optB88-vdW//rev-vdW-DF2 predicts that RuH₂(PF₃)₄* → RuH(PF₃)₄* + H* on Ru(0001) precovered with 7.5 O/nm² (surface cell area 1.59 nm²) (remark: the same calculation in rev-vdW-DF2 missed its lab check on clean surfaces' barriers; an adsorbed state may be short-lived; it may split as it lands) has an activation barrier from the adsorbed reactant of 0.54 eV.
rev-vdW-DF2 predicts that the dissociation of adsorbed SiH₄ into adsorbed SiH₃ and H on the Cl-covered, Si-terminated TaSi₂(101̄2) surface (9.2 Cl nm⁻²) (surface cell area 1.53 nm²) (remark: this method missed its lab check on clean surfaces' barriers; the surface itself rearranges; an adsorbed state may be short-lived; the layer has a lower arrangement that the search missed; the layer rearranges into a higher form than its reference, and a lower one may exist; may include a further rebuilding of the surface; the layer is metastable) has an activation barrier from the adsorbed reactant of 0.96 eV.
rev-vdW-DF2 gives the reaction AlI3* → AlI2* + I* on Al/Ir-terminated IrAl(110) precovered with 4.9 I per nm² (1.02 nm² cell) (remark: this method missed its lab check on clean surfaces' barriers) an activation barrier from the adsorbed reactant of 0.47 eV and an energy of the transition state less that on the clean surface, both relative to the gas of 2.75 eV.
optB88-vdW//rev-vdW-DF2 gives the surface reaction Rh(cyclo[CCHCHCHCH])(cod)(ads) → Rh(cod)(ads) + cyclo[CCHCHCHCH](ads) on Rh(100) (cod: 1,5-cyclooctadiene) (remark: the same calculation in rev-vdW-DF2 missed its lab check; an adsorbate's ring lies on the surface, and has nearly left its metal) an activation barrier from the adsorbed reactant of 0.56 eV.
r2SCAN+rVV10//rev-vdW-DF2 predicts that CH₃CCHCCH₃* → CH₃CCHCCH₂* + H* on the Al-terminated Ni₂Al₃(101̄1) surface (remark: the same calculation in rev-vdW-DF2 missed its lab check) has an activation barrier from the adsorbed reactant of 1.21 eV.
optB88-vdW//rev-vdW-DF2 predicts that *CH₂CCHC(CH₂)O → *CH₂C(O)CHCCH + *H on the Al/Ru-terminated RuAl(110) facet (remark: the same calculation in rev-vdW-DF2 missed its lab check) has an activation barrier from the adsorbed reactant of 0.27 eV.
RPBE//rev-vdW-DF2 gives the reaction Si3H8* → SiH3SiH2SiH2* + H* on Si-terminated NbSi2(10-12) precovered with 16.3 F per nm² (1.53 nm² cell) (remark: the surface itself rearranges; the layer rearranges into a lower form than its reference; it may split as it lands; the layer has a lower arrangement that the search missed; the barrier may be far too high, as the path may not begin at the reactant's lowest pose; counts from the reactant's rearranged layer; the top may be too high, as its layer is in a higher form than the reactant's; may include a further rebuilding of the surface; the reactant is unbound in this method, so this means little) an activation barrier from the adsorbed reactant of 2.59 eV.
optB88-vdW//rev-vdW-DF2 gives iodine transfer from adsorbed SiI₂OH to the Si-terminated (101̄1) surface of hexagonal MoSi₂ to form adsorbed SiIOH (remark: the same calculation in rev-vdW-DF2 missed its lab check; the barrier may be too low, as DFT didn't follow the whole path) an activation barrier from the adsorbed reactant of 0.13 eV.